Simulation summary

We ran HSE06@PBE on ordered Hf0.5Zr0.5O2(100) surface in Pmmn, orthorhombic (3.5 Å film) and found that its E_vac − E_CBM is 1.66 eV. We ran GGA-PBEsol on BiAgS2(11-20) surface in R-3m, rhombohedral (4.0 Å film) and found that its surface energy is 0.33 J/m2. When the (100) surface of LiGaSSe in Pmn21 (9.7 Å film) is calculated with r²SCAN, the VBM depth below vacuum is 6.04 eV. We ran PET-MAD-S 1.6 (machine-learned potential) on BiPtTe(001) surface in P213, cubic (6.8 Å film) and found that its surface energy is 0.46 J/m2. We ran MACE-MPA-0 (machine-learned potential) on O substituting for N (next to 4 Ge) in Ge5SiN8 in R-3m (1 in 16) and found that its energy of substitution is -1.69 eV. When LiBeIrCu in F-43m is calculated with LDA (VWN), the mean Fermi speed is 8.603 10⁵ m/s. We ran GGA-PBE on neutral V(C) (next to 4 Ta and 2 Ti) in TiTaC2 in P4/mmm, tetragonal (32-atom cell) and found that its density of electronic states g(E) within roughly 0.4 eV on either side of the Fermi level is 0.287 states/eV per atom. When PbCl2-type CaF2(001) surface (3.5 Å film) is calculated with GGA-PBE, the VBM depth below vacuum is 9.04 eV. As measured, CaF2 (Fm-3m) has an ionisation energy of 11.96 eV (printed as work function, counted from valence band top). When the (110) surface of anatase-type ZrO2 in I41/amd (5.6 Å film) is calculated with LDA, the E_vac − E_CBM is 2.97 eV. As measured, ZrO2 (phase not stated) has an electron affinity of 2.07 eV. When Pb(Hf) in HfTiCN in R3m, rhombohedral (1 in 7) is calculated with GGA-PBEsol, the energy of substitution is 8.30 eV. When neutral V(Sc) (14-fold site) in InSc2 in P63/mmc, hexagonal (36-atom cell, Sc-rich) is calculated with PET-OMAD-S (machine-learned potential), the formation enthalpy is 1.35 eV. We ran LDA on Mo3S4Se2 in Cm, monoclinic and found that its harmonic mean of the directional hole effective masses is 0.750 m_0. When Bi(Mg) (site 2 of 2) in SnZrMg4O8 in P2/m, monoclinic (25% Bi) is calculated with r²SCAN (remark: doubtful), the total magnetization of the cell is 0.250 Bohr magnetons and the maximum site-projected spin moment is 0.134 Bohr magnetons. When AlGa2Sb3(11-20) surface in P3m1, trigonal (8.6 Å film) is calculated with GGA-PBE, the E_vac − E_CBM is 4.00 eV. When Ni2IrCoSi8 in C2/m, monoclinic is calculated with PET-OMat-S (machine-learned potential), the formation energy is -0.42 eV atom⁻¹. We ran HSE06@PBE on ordered Ga0.5Al0.5N(11-20) surface in P3m1, trigonal (6.3 Å film) and found that its VBM depth below vacuum is 6.74 eV. We ran GGA-PBEsol on ordered In0.5Ga0.5Sb in Pmn21, orthorhombic and found that its lattice parameter along the a axis is 4.440 Å, its b is 7.727 Å, its c lattice constant is 7.322 Å, its volumetric mass density is 5.659 g/cm^3, its nearest-neighbor distance averaged over all atoms is 2.686 Å and its minimum distance between any two atoms is 2.637 Å. We ran SevenNet-0 (machine-learned potential) on ordered PbTe0.25S0.5Se0.25 in Pmmm, orthorhombic and found that its highest zone-center phonon frequency of the computed cell is 184.6 cm^-1. When Sn3AgIn4Au2 in Amm2, orthorhombic is calculated with PET-OMAD-S (machine-learned potential), the formation energy is -0.02 eV atom⁻¹. When a sheet of WSSe in R3m (2 layers) is calculated with optB86b-vdW (remark: doubtful), the VBM depth below vacuum is 5.80 eV. When InScGaAlO6 in Cm is calculated with MACE-MPA-0 (machine-learned potential), the average volume per atom is 12.2 A^3/atom. When neutral V(Ti) (next to 6 N) in Ti2Zr2CN3 in R3m, rhombohedral (32-atom cell) is calculated with GGA-PBEsol, the density of electronic states g(E) within roughly 0.4 eV on either side of the Fermi level is 0.271 states/eV per atom. When ordered AlAs0.5Sb0.5(11-20) surface in R3m, rhombohedral (4.2 Å film) is calculated with LDA, the VBM depth below vacuum is 5.42 eV. When HfSi2O6 in C2, monoclinic is calculated with MS2, the calculated energy gap is 5.47 eV.